At the DFT (PBEsol) level, HfW3C2As2 in P3m1 shows a C33 of 334.5 GPa, a C44 of 116.6 GPa, an isotropic Poisson ratio (VRH) of 0.358, a speed of sound (longitudinal, polycrystalline) of 4.884 km/s, a polycrystalline transverse sound velocity of 2.296 km/s and an elastic Debye temperature θD of 321.3 K. At the hybrid DFT (HSE06) level, CaCdSe2 in P4/mmm (remark: doubtful: it includes the strain energy of another functional's geometry) shows a ΔHf of -1.38 eV per atom. At the DFT (PBEsol) level, AlB3Sb4 in R3m shows a near-Fermi-level density of states (DOS, window half-width ≈ 0.2 eV) of 0.148 states/eV per atom. At the PET-OMat-S (machine-learned potential) level, Pd3Pt3Cu2 in Immm shows a GH of 57.41 GPa, an aggregate Young's modulus Y (VRH) of 156.2 GPa, a frequency of the highest optical mode at Γ in the computed cell of 220.9 cm-1, an excess enthalpy over a mechanical mixture of P4/mmm Pt3Cu and P4/mmm Pd3Cu of -16.68 meV per atom, an isotropic Poisson ratio (VRH) of 0.360 and a speed of sound (longitudinal, polycrystalline) of 4.227 km/s.